RhScSi2 (Pnma, No. 62), r2SCAN structure, axes b < a < c / r²SCAN + Boltzmann transport with a constant relaxation time (remark: this method missed its lab check on Hall coefficients for a constant mean free path; may not be converged; so anisotropic that a polycrystal's value can lie far from the mean) / ordinary low-field Hall coefficient RH for B ∥ a at 295 K (negative for electrons): -1.12 ×10⁻¹⁰ m³/C / ordinary Hall coefficient for B ∥ b and ωcτ ≪ 1 at 295 K (RH < 0 for electrons): -4.42 ×10⁻¹⁰ m³/C / ordinary part of the weak-field Hall coefficient at 295 K for H//c (RH < 0 if electron-like): 16.1 ×10⁻¹⁰ m³/C / direction-averaged initial slope dρ_H/dB of the ordinary Hall resistivity at 295 K (negative if electron-like): 3.51 ×10⁻¹⁰ m³/C